First-principles data

Task: estimate the DFT (r2SCAN) result for VFeMnGeN in Fmmm (remark: doubtful: it includes the strain energy of another functional's geometry).
Answer: E_mix (ref. Fe2MnGeN and V2MnGeN, both I4/mcm) -42.09 meV/atom